Crystal, System, Method, Remark, Binding energy (positive if bound) relative to 2 separate atoms of interstitial F 5.9 Å into the amorphous SiO2 (Fermi level at the VBM of orthorhombic Hf0.5Zr0.5O2) [eV]
O vacancy with 2 F atoms added near the interface between orthorhombic Hf0.5Zr0.5O2(100) and amorphous SiO2, at a depth of 1.9 Å in amorphous SiO2 from interface 1, DFT-r2SCAN, one site in one model; the defect moves or rebonds away from this site; a nearby site is lower; a lower state of another sort isn't counted; not checked against measurements, 6.31